DFT results

diamond cubic Si (Fd-3m), In on Si's site next to interstitial Si, charge 0, spin 1/2, about Cs symmetry, nucleus: Si with 4 Si at 2.36 to 2.37 Å, 4.35 Å from the atom with the most spin, mean of 2 alike / r2SCAN on HSE06 geometries (remark: probably depends on the cell's size) / Voronoi spin population of the atom 0.017 electrons
monoclinic HfO2 (P21/c), F on O's site next to N on O's site, charge -1, spin 1/2, on the O site with 4 Hf at a mean 2.20 Å and the O site with 3 Hf at a mean 2.08 Å, about C1 symmetry, nucleus: Hf with 7 O at 2.05 to 2.23 Å, 3.38 Å from the atom with the most spin / r2SCAN on HSE06 geometries / Voronoi spin population of the atom 0.032 electrons
4H-SiC (P63mc), N on C's site next to interstitial O, 4H polytype, charge 0, spin 1/2, on the quasi-cubic site of C, about Cs symmetry, nucleus: C with 4 Si at 1.88 to 1.91 Å, 3.51 Å from the atom with the most spin, mean of 2 alike / r2SCAN on HSE06 geometries (remark: this charge is never the stable one) / Voronoi spin population of the atom 0.004 electrons